With r2SCAN+SOC, we obtain for Cs2BaSn2S4 in C2/m an effective mass of electrons of 0.44 m₀.